Task: estimate the r2SCAN + spin-orbit coupling result for C17H13NOS2 in P-1.
Answer: valence spin splitting 0.00 meV, valence spin splitting coefficient α 0.00 eV Å, conduction spin splitting 0.00 meV and conduction spin splitting coefficient α 0.00 eV Å

Q: What does r2SCAN + spin-orbit coupling give for monoclinic YSnF₇ in P2₁?
A: The valence spin splitting is 1 meV and the conduction spin splitting is 0.00 meV.

Q: What does r2SCAN + spin-orbit coupling give for shannonite (Pb₂O(CO₃))?
A: The valence spin splitting is 0.00 meV, the conduction spin splitting is 120 meV and the conduction spin splitting coefficient α is 1.0 eV Å.

Q: What does r2SCAN + spin-orbit coupling give for monoclinic C₁₂H₁₅ClO₃ in P2₁?
A: The valence spin splitting is 0.00 meV and the conduction spin splitting is 0.00 meV.

Task: estimate the r2SCAN + spin-orbit coupling result for LiScOS in P21/c.
Answer: valence spin splitting 0.00 meV, valence spin splitting coefficient α 0.00 eV Å, conduction spin splitting 0.00 meV and conduction spin splitting coefficient α 0.00 eV Å

Q: What does r2SCAN + spin-orbit coupling give for tetragonal FrLiMgS₂ in I4̄m2?
A: The valence spin splitting is 53 meV, the valence spin splitting coefficient α is 0.20 eV Å and the conduction spin splitting is 0.00 meV.

Task: estimate the r2SCAN + spin-orbit coupling result for orthorhombic Cs₂HgTiS₄ in Fddd.
Answer: valence spin splitting 0.00 meV, valence spin splitting coefficient α 0.00 eV Å, conduction spin splitting 0.00 meV and conduction spin splitting coefficient α 0.00 eV Å

Task: estimate the r2SCAN + spin-orbit coupling result for orthorhombic Ag₃I₂F in Cmcm.
Answer: valence spin splitting 0.00 meV, valence spin splitting coefficient α 0.00 eV Å, conduction spin splitting 0.00 meV and conduction spin splitting coefficient α 0.00 eV Å

Task: estimate the r2SCAN + spin-orbit coupling result for triclinic C₂H₈N₄O₄S₂ in P1̄.
Answer: valence spin splitting 0.00 meV, valence spin splitting coefficient α 0.00 eV Å, conduction spin splitting 0.00 meV and conduction spin splitting coefficient α 0.00 eV Å

Task: estimate the r2SCAN + spin-orbit coupling result for orthorhombic Tl₅SbS₄Cl₂ in Amm2.
Answer: valence spin splitting 0.00 meV and conduction spin splitting 0.00 meV

Task: estimate the r2SCAN + spin-orbit coupling result for C17H9F4N in P-1.
Answer: valence spin splitting 0.00 meV, valence spin splitting coefficient α 0.00 eV Å, conduction spin splitting 0.00 meV and conduction spin splitting coefficient α 0.00 eV Å

Q: What does r2SCAN + spin-orbit coupling give for Na2BaSrBr6 in R3?
A: The valence spin splitting is 0.00 meV and the conduction spin splitting is 0.00 meV.

Q: What does r2SCAN + spin-orbit coupling give for orthorhombic CsZnI₃ in Cmc2₁?
A: The valence spin splitting is 0.00 meV, the conduction spin splitting is 0.00 meV and the conduction spin splitting coefficient α is 0.08 eV Å.

Task: estimate the r2SCAN + spin-orbit coupling result for orthorhombic CsHgAuS₂ in Cmme.
Answer: valence spin splitting 0.00 meV, valence spin splitting coefficient α 0.00 eV Å, conduction spin splitting 0.00 meV and conduction spin splitting coefficient α 0.00 eV Å

Task: estimate the r2SCAN + spin-orbit coupling result for orthorhombic ordered Cs₀.₂₅Rb₀.₇₅Cl in Cmmm.
Answer: valence spin splitting 0.00 meV, valence spin splitting coefficient α 0.00 eV Å, conduction spin splitting 0.00 meV and conduction spin splitting coefficient α 0.00 eV Å

Task: estimate the r2SCAN + spin-orbit coupling result for trigonal GaAlSeS in P3m1.
Answer: valence spin splitting 0.00 meV and conduction spin splitting 0.00 meV

Task: estimate the r2SCAN + spin-orbit coupling result for Hf2CoRhBi2 in Pm.
Answer: valence spin splitting 0.00 meV, valence spin splitting coefficient α 0.11 eV Å, conduction spin splitting 9 meV and conduction spin splitting coefficient α 0.14 eV Å

Task: estimate the r2SCAN + spin-orbit coupling result for Cs2SrV4O12 in P4/mmm.
Answer: valence spin splitting 0.00 meV, valence spin splitting coefficient α 0.00 eV Å, conduction spin splitting 0.00 meV and conduction spin splitting coefficient α 0.00 eV Å

Task: estimate the r2SCAN + spin-orbit coupling result for rhombohedral CdInAsS in R3m.
Answer: valence spin splitting 0.00 meV, conduction spin splitting 0.00 meV and conduction spin splitting coefficient α 0.17 eV Å

Q: What does r2SCAN + spin-orbit coupling give for monoclinic Cs₄BeH₆ in Cm?
A: The valence spin splitting is 23 meV, the conduction spin splitting is 13 meV and the conduction spin splitting coefficient α is 0.08 eV Å.

Task: estimate the r2SCAN + spin-orbit coupling result for C14H13N3O6 in P21.
Answer: valence spin splitting 0.00 meV and conduction spin splitting 0.00 meV

Q: What does r2SCAN + spin-orbit coupling give for tetragonal La₂Ce₂O₅Se₂ in I4/mmm?
A: The valence spin splitting is 0.00 meV, the valence spin splitting coefficient α is 0.00 eV Å, the conduction spin splitting is 0.00 meV and the conduction spin splitting coefficient α is 0.00 eV Å.

Task: estimate the r2SCAN + spin-orbit coupling result for triclinic LuPSe₄ in P1̄.
Answer: valence spin splitting 0.00 meV, valence spin splitting coefficient α 0.00 eV Å, conduction spin splitting 0.00 meV and conduction spin splitting coefficient α 0.00 eV Å

Q: What does r2SCAN + spin-orbit coupling give for monoclinic InGaSe₃ in P2₁/m?
A: The valence spin splitting is 0.00 meV, the valence spin splitting coefficient α is 0.00 eV Å, the conduction spin splitting is 0.00 meV and the conduction spin splitting coefficient α is 0.00 eV Å.